At the r2SCAN meta-GGA level, Pt7ZnSi2 [I4/mmm, No. 139] shows a volume of 15.2 Å^3/atom.
At the r2SCAN+SOC level, In3Ga2Sn2 [C2/m] shows a volume of 24.4 Å^3/atom.
At the PET-MAD-S 1.6 (machine-learned potential) level, Hf2ZnSi [P21/m, No. 11] shows a volume of 17.6 Å^3/atom.
According to DFT-LDA, Ba4AgP [P2/m, No. 10] has a volume of 43.4 Å^3/atom.
According to GFN1-xTB (tight binding), ordered Sn0.6Si0.3Ge0.1 [Cm, No. 8] has a volume of 28.0 Å^3/atom.
According to r2SCAN meta-GGA, NbVAs2Te2 [C2/c] has a volume of 20.8 Å^3/atom.
According to r2SCAN meta-GGA, Al5NP4 [Imm2, No. 44] has a volume of 18.0 Å^3/atom.
According to SevenNet-l3i5+D3(BJ) (machine-learned potential), CsTlF2 [C2/m, No. 12] has a volume of 25.4 Å^3/atom.
At the r2SCAN meta-GGA level, La3AgO6 [P2/m, No. 10] shows a volume of 15.5 Å^3/atom.
According to DFT (PBEsol), CoNi2 [P-3m1, No. 164] has a volume of 10.5 Å^3/atom.
At the PET-MAD-S 1.6+D3(BJ) (machine-learned potential) level, FrAgSnF6 [P312, No. 149] shows a volume of 22.0 Å^3/atom.
According to r2SCAN meta-GGA, SrMgLaIn [F-43m] has a volume of 32.6 Å^3/atom.